First-principles data

r2SCAN meta-GGA predicts that LaO3Sc [R3c] has a net magnetization of 0.0 μ_B/atom.

r2SCAN+rVV10 predicts that LaPd3Se4 [Pm-3n] has a net magnetization of 0.0 μ_B/atom.

r2SCAN meta-GGA gives Ir3Lu5 [P63/mcm] a net magnetization of 0.0 μ_B/atom.

r2SCAN+rVV10 gives BaLaGa [Pmmn] a net magnetization of 0.1 μ_B/atom.

r2SCAN meta-GGA gives FeNi2P [I-4] (remark: the magnetic order is undecided) a net magnetization of 0.7 μ_B/atom.

r2SCAN+rVV10 gives spinel Y2CdS4 [Fd-3m] a net magnetization of 0.0 μ_B/atom.

BEEF-vdW gives beta-MgPd3 a net magnetization of 0.0 μ_B/atom.

r2SCAN meta-GGA gives BLiMgO3 [C2/c] a net magnetization of 0.0 μ_B/atom.

r2SCAN meta-GGA predicts that Co2P2Pb [I4/mmm] (remark: the magnetic order is undecided) has a net magnetization of 0.0 μ_B/atom.

GGA-PBE predicts that CdHgInZr [Pmmm] has a net magnetization of 0.0 μ_B/atom.

r2SCAN meta-GGA gives Cl2O2Sr2Zn [I4/mmm] a net magnetization of 0.0 μ_B/atom.

r2SCAN meta-GGA predicts that CoFeP2 [Pmn21] has a net magnetization of 0.0 μ_B/atom.

r2SCAN meta-GGA gives CaCs2F5Na [Imma] a net magnetization of 0.0 μ_B/atom.

GGA-PBE gives Rb2Pt2Sn [Immm] a net magnetization of 0.0 μ_B/atom.

r2SCAN+rVV10 gives CaPt [Pm-3m] a net magnetization of 0.0 μ_B/atom.

r2SCAN meta-GGA gives Pt6Y3Zr7 [Amm2] a net magnetization of 0.0 μ_B/atom.

r2SCAN meta-GGA gives CaPtSi3 [I4mm] a net magnetization of 0.0 μ_B/atom.

r2SCAN meta-GGA gives Be3Ru2Th [P6/mmm] a net magnetization of 0.1 μ_B/atom.

r2SCAN+rVV10 predicts that KCl3 [Pnma] has a net magnetization of 0.0 μ_B/atom.

r2SCAN meta-GGA predicts that AlF4Na [C2/m] has a net magnetization of 0.0 μ_B/atom.

r2SCAN+rVV10 gives SZn [P42/mnm] a net magnetization of 0.0 μ_B/atom.

HSE06+D3 gives FKOPb [P4/nmm] a net magnetization of 0.0 μ_B/atom.

GGA-PBEsol predicts that O8Sn3Zr [P2] has a net magnetization of 0.0 μ_B/atom.

r2SCAN+rVV10 gives 1T-CCl2Lu2 a net magnetization of 0.0 μ_B/atom.